| formula | symmetry | case | theory | result | experimental value |
|---|---|---|---|---|---|
| cubic CsPbF3 | Pm-3m | +2% biaxial strain in the (001) plane | PBE | volumetric mass density 5.450 g cm⁻³; mean nearest-neighbor separation 2.665 Å; shortest F nearest-neighbour distance 2.426 Å; maximum distance from F to its first-shell neighbors 2.497 Å; ε_⊥ (normal to the (001) plane) -0.890 % | unstrained CsPbF3 (Pm-3m): density = 6 g/cm³ |
| PdPtTi6 | P4/mmm, No. 123 | - | PBE | volumetric mass density 7.554 g cm⁻³; mean nearest-neighbor separation 2.751 Å; lattice parameter a 4.455 Å; c-axis lattice parameter 6.521 Å; ⟨d_NN⟩ (Ti site, 14-fold coordination) 2.943 Å | - |